Computed values

Crystal & Space group & System & Theory & Result & lab value \\
\hline
Mg$_2$RuH$_6$ & Fm$\bar{3}$m & - & r²SCAN+rVV10 & density 3.62 g/cm³; energy above competing phases -103 meV/atom; cohesive energy 3.11 eV/atom & - \\
MgIr$_4$Al$_3$ & P4/mmm & NSP calculation & r²SCAN & density 13.22 g/cm³; states at Fermi level 0.137 per eV per atom & - \\
LiReN$_2$ & P6$_3$/mmc & - & r²SCAN+rVV10 & density 10.13 g/cm³; cohesive energy 5.51 eV/atom & - \\
SrLaScO4 & Cmcm & - & r²SCAN & density 5.27 g/cm³; energy above competing phases 459 meV/atom; cohesive energy 6.15 eV/atom & - \\
WRePt2 & P4/mmm & - & PBE & density 20.60 g/cm³; energy above competing phases 189 meV/atom; cohesive energy 6.93 eV/atom; states at Fermi level 0.81 per eV per atom & - \\
Na$_2$CaTiS$_4$ & P2 & - & r²SCAN & density 2.61 g/cm³; energy above competing phases 49 meV/atom; cohesive energy 4.29 eV/atom & - \\
Hf$_3$CdC & Pm$\bar{3}$m & - & PBE & density 11.91 g/cm³; energy above competing phases 39 meV/atom; cohesive energy 5.97 eV/atom; states at Fermi level 0.48 per eV per atom & - \\
VReO$_6$ & C2 & - & r²SCAN+rVV10 & density 4.20 g/cm³; energy above competing phases 79 meV/atom; cohesive energy 5.69 eV/atom & - \\
Er$_2$MgZr & Fm$\bar{3}$m & - & r²SCAN & density 7.00 g/cm³; energy above competing phases 158 meV/atom; states at Fermi level 0.89 per eV per atom & - \\
ZrNi$_2$Zn & P6$_3$/mmc & - & PBEsol & density 8.11 g/cm³; states at Fermi level 0.62 per eV per atom & - \\
YbNiBN & P4/nmm & - & r²SCAN & density 9.58 g/cm³; energy above competing phases -56 meV/atom; cohesive energy 5.55 eV/atom; states at Fermi level 0.98 per eV per atom & - \\
SrAl2Si & Cmcm & - & r²SCAN+rVV10 & density 3.17 g/cm³; cohesive energy 3.91 eV/atom; states at Fermi level 0.256 per eV per atom & - \\
SbS2 & C2/m & - & r²SCAN+rVV10 & density 4.42 g/cm³; energy above competing phases 27 meV/atom; cohesive energy 3.22 eV/atom & - \\
NaSc(CN2)2 & P2/m & - & r²SCAN+rVV10 & density 2.48 g/cm³; energy above competing phases -38 meV/atom; cohesive energy 5.84 eV/atom & - \\
Rb2H(OH) & Cm & - & r²SCAN+rVV10 & density 3.31 g/cm³; energy above competing phases 22 meV/atom; cohesive energy 2.80 eV/atom & - \\
BaAuTeCl & P4/nmm & - & r²SCAN+rVV10 & density 7.41 g/cm³; energy above competing phases 87 meV/atom; cohesive energy 4.06 eV/atom & - \\
SrMg$_2$Cd & Cmcm & - & r²SCAN & density 3.59 g/cm³; energy above competing phases 8 meV/atom; cohesive energy 1.76 eV/atom; states at Fermi level 0.56 per eV per atom & - \\
TeF$_5$ & P1 & - & r²SCAN+D4 & density 3.87 g/cm³; energy above competing phases 45 meV/atom & - \\
RbInBr$_3$ & R$\bar{3}$ & - & r²SCAN+rVV10 & density 4.10 g/cm³; energy above competing phases 43 meV/atom; cohesive energy 2.94 eV/atom & - \\
BaPb$_2$Sb$_2$As$_2$ & R$\bar{3}$m & - & r²SCAN & density 6.92 g/cm³; energy above competing phases 0 meV/atom; cohesive energy 3.15 eV/atom; states at Fermi level 0.02 per eV per atom & - \\
BiNbO$_4$ & Cc & - & r²SCAN+D3 & density 7.28 g/cm³; energy above competing phases 14 meV/atom & BiNbO4 (phase not stated): density 7.297 g/cm³ (from XRD lattice parameters) \\
Na$_2$ZnSiS$_4$ & I$\bar{4}$ & - & r²SCAN & density 2.52 g/cm³; energy above competing phases 17 meV/atom; cohesive energy 3.64 eV/atom & - \\
BaGa$_3$Al & I$\bar{4}$m2 & - & r²SCAN & density 5.54 g/cm³; energy above competing phases 7 meV/atom; cohesive energy 3.30 eV/atom; states at Fermi level 0.21 per eV per atom & - \\
Zr3Ge2 & P4/mbm & - & r²SCAN & density 7.13 g/cm³; energy above competing phases -4 meV/atom; cohesive energy 5.85 eV/atom; states at Fermi level 0.76 per eV per atom & - \\
LaSbSiO$_6$ & P312 & - & r²SCAN & density 5.61 g/cm³; energy above competing phases 35 meV/atom; cohesive energy 5.82 eV/atom & - \\
tetragonal NaP$_{4}$Sc$_{4}$ & P4/nmm, tetragonal & - & r²SCAN & density 2.84 g/cm³; cohesive energy 4.89 eV/atom; states at Fermi level 0.134 per eV per atom & - \\
Si$_8$BAs & P1 & - & r²SCAN & density 2.77 g/cm³; energy above competing phases 50 meV/atom; cohesive energy 4.63 eV/atom & - \\
CsCrI3 & Pm-3m & - & r²SCAN+rVV10 & density 5.06 g/cm³; energy above competing phases 12 meV/atom; cohesive energy 2.86 eV/atom; states at Fermi level 0.17 per eV per atom & - \\
BiInMoO$_6$ & Pca2$_1$ & - & r²SCAN & density 7.28 g/cm³; energy above competing phases 52 meV/atom; cohesive energy 4.86 eV/atom & - \\
CsAsH$_2$ & Cmcm & - & r²SCAN+rVV10 & density 3.81 g/cm³; energy above competing phases -22 meV/atom; cohesive energy 2.47 eV/atom & - \\
ZnBe(SeCN)$_4$ & P2$_1$ & - & r²SCAN & density 2.53 g/cm³; cohesive energy 4.59 eV/atom & - \\
BaIn$_2$Br$_4$ & I$\bar{4}$2d & - & r²SCAN+rVV10 & density 4.91 g/cm³; energy above competing phases 43 meV/atom; cohesive energy 3.40 eV/atom & - \\